Computed values

formula; space group; theory; remark; ΔE_mix vs. P6/mmm TaB2 and P6/mmm VB2 [meV/atom]
Ta2VB6; R-3m, rhombohedral; rev-vdW-DF2; doubtful: it includes the strain energy of another functional's geometry; 9.402